## SrLaAu2P2 (P-3m1), -3.6% uniaxial strain along [11-20]
r2SCAN+rVV10+SOC results
average DOS within approximately ±0.2 eV of the Fermi level: 0.328 states/eV per atom
energy relative to the unstrained structure: 13.55 meV per atom
stress along the uniaxial loading direction (positive for tension): -5.419 GPa

## rhombohedral Zn5Se4Te (R3m)
DFT (PBEsol) results
volume: 23.4 Å3/atom

## RuRhGaGe (F-43m), on the lattice of RuCoGaGe
hybrid DFT (HSE06) results
computed band gap: 0.00 eV

## trigonal KLiZrF6 (P312)
DFT (PBEsol) results
low-frequency dielectric constant: 6.3